DFT results

At the DFT-LDA level, ScRh2PtB [P4/mmm] shows a density of states within about 0.4 eV of the Fermi level of 0.153 states/eV per atom.